First-principles data

Compound & Case & Method & Remark & log10 of the forward rate constant from the adsorbed state (s⁻¹) at 250 °C \\
\hline
a-SiO2 (4.1 OH/nm²) & reaction O-H* + Hf(MeCp)2Me(OMe) → O-Hf(MeCp)2(OMe)* + CH4 (Hf(MeCp)2Me(OMe) = methoxo(methyl)bis(methylcyclopentadienyl)hafnium) at a full inhibitor layer of butylphosphonic acid (bound by BuPO3H2 + OH* → PC4H10O3* + H2O; 3.4 per nm²), 1.45 nm² cell, gas at 10 Pa & transition-state theory on rev-vdW-DF2//r2SCAN+rVV10 & not checked against measurements; from a constrained structure, not a true saddle; one patch of a glass that a learned potential made; the slab has a lower form; with estimated vibrations & -34.8 \\
a-HfO2 (6.7 OH/nm²) & reaction [C2H3O2]* + Hf(MeCp)2Me(OMe) → Me* + [C2H3O2]Hf(MeCp)2(OMe)* (Hf(MeCp)2Me(OMe) = methoxo(methyl)bis(methylcyclopentadienyl)hafnium) at a full inhibitor layer of acetic acid (bound by AcOH + OH* → C2H3O2* + H2O; 6.7 per nm²), less one molecule per cell,, 1.19 nm² cell, gas at 10 Pa & transition-state theory on HSE06-D3(BJ)//r2SCAN+rVV10 & not checked against measurements; one patch of a glass that a learned potential made; with estimated vibrations & -7.7 \\
clean W(110) & reaction SiH(NMe2)3 → SiH(NMe2)2* + NMe2* (SiH(NMe2)3 = tris(dimethylamino)silane), 1.13 nm² cell, gas at 10 Pa & transition-state theory on optB88-vdW//r2SCAN+rVV10 & r2SCAN+rVV10 missed its lab check on sticking probabilities; with estimated vibrations & 11.3 \\
Si(100)-(2×1) with two H per dimer, one on each dimer atom & reaction Si-H* + Ru(EtCp)2 → Si-Ru(EtCp)* + EtCpH (Ru(EtCp)2 = bis(ethylcyclopentadienyl)ruthenium) at a full inhibitor layer of butylphosphonic acid (bound by BuPO3H2 + H* → PC4H10O3* + H2; 5.1 per nm²), less one molecule per cell,, 1.18 nm² cell, gas at 10 Pa & transition-state theory on HSE06-D3(BJ)//r2SCAN+rVV10 & not checked against measurements; a structure isn't fully relaxed; a surface atom is drawn up, over an unknown barrier; from a constrained structure, not a true saddle; its electronic state is in doubt; other bonds change too; with estimated vibrations & -58.4 \\
amorphous Si3N4 with 4.3 NH2 and 4.3 NH per nm² & reaction N-H* + Ru(tmm)(CO)3 → N-Ru(CO)3(tmm·H)* (Ru(tmm)(CO)3 = tricarbonyl(trimethylenemethane)ruthenium) at a full inhibitor layer of methanesulfonic acid (bound by MeSO3H + NH2* → CH3SO3* + NH3; 3.4 per nm²), 1.16 nm² cell, gas at 10 Pa & transition-state theory on rev-vdW-DF2//r2SCAN+rVV10 & not checked against measurements; a higher saddle may lie on the way; from a constrained structure, not a true saddle; its edge-sharing tetrahedra may be unusually reactive; one patch of a glass that a learned potential made; the slab has a lower form; the true top may be higher; with estimated vibrations & -15.8 \\
clean Ru(0001) & reaction SiMe3Cl → SiMe3* + Cl* (SiMe3Cl = chlorotrimethylsilane), 1.01 nm² cell, gas at 10 Pa & transition-state theory on optB88-vdW//r2SCAN+rVV10 & r2SCAN+rVV10 missed its lab check on sticking probabilities; with estimated vibrations & 5.9 \\
a-Al2O3 (7.2 OH/nm²) & reaction SiMe2(nOct)(NMe2) → SiMe2(nOct)* + NMe2* (SiMe2(nOct)(NMe2) = (dimethylamino)dimethyl(octyl)silane), 2.22 nm² cell, gas at 10 Pa & transition-state theory on HSE06-D3(BJ)//r2SCAN+rVV10 & r2SCAN+rVV10 missed its lab check on sticking probabilities; a lower path may exist; crowded by its periodic images; one patch of a glass that a learned potential made; the slab has a lower form; with estimated vibrations & -7.9 \\
TiN(111) ending in a complete oxygen layer at the would-be nitrogen sites, with every third O atom bonded to H & reaction O-H* + MoO2Cl2 → O-MoOCl2(OH)*, 0.93 nm² cell, gas at 10 Pa & transition-state theory on rev-vdW-DF2//r2SCAN+rVV10 & this method missed its lab check on sticking probabilities; crowded by its periodic images; the adsorbed molecule is an ion & 12.7 \\
amorphous TiO2 with 4.1 OH per nm² & reaction Ru(tmm)(CO)3 → Ru(tmm)(CO)2* + CO (Ru(tmm)(CO)3 = tricarbonyl(trimethylenemethane)ruthenium) at a full inhibitor layer of trimethoxy(propyl)silane (bound by Si(nPr)(OMe)3 + H* → SiC5H13O2* + CH4O; 2.0 per nm²), less one molecule per cell,, 1.46 nm² cell, gas at 10 Pa & transition-state theory on rev-vdW-DF2//r2SCAN+rVV10 & not checked against measurements; an unconfirmed saddle; one patch of a glass that a learned potential made; with estimated vibrations & -6.6 \\
bare Cu(111) & reaction [C2H5O]* + Ru(EtCp)2 → EtCp* + [C2H5O]Ru(EtCp) (Ru(EtCp)2 = bis(ethylcyclopentadienyl)ruthenium) at a full inhibitor layer of ethanol (bound by EtOH → C2H5O* + ½ H2; 4.7 per nm²), 1.48 nm² cell, gas at 10 Pa & transition-state theory on optB88-vdW//r2SCAN+rVV10 & not checked against measurements; from a constrained structure, not a true saddle; with estimated vibrations & -5.5 \\